DFT results

Within r²SCAN, a (010) slab of Al3 Ta1 Ti2 (space group Cmmm, orthorhombic) (17.8 Å film) is found to have an E$_{vac}$ − E$_F$ of 3.99 eV.
Within r²SCAN, the (001) surface of Nb4Au (space group C2/m) (21.7 Å film) is found to have an electronic DOS in a window of about ±0.2 eV centered on the Fermi energy of 0.872 states/eV per atom.
S8 Ta2 V1 W1 (space group P$\bar{6}$m2, hexagonal) was studied in r2SCAN+D3(BJ), where its spin polarisation in the vicinity of the Fermi level equals -15.60 % and its maximum atom-resolved spin moment equals 1.004 Bohr magnetons.
A cadmium dopant on a titanium site (Cd$_{Ti}$) in orthorhombic barium titanate (25% Cd) was studied in PBEsol, where its calculated width of the largest electronic gap close to E$_F$ equals 2.515 eV and its calculated E$_{LUMO}$ − E$_{HOMO}$ equals 0.000 eV. As measured, BaTiO3 (P4mm) has a band gap of 3.3 eV (n-type).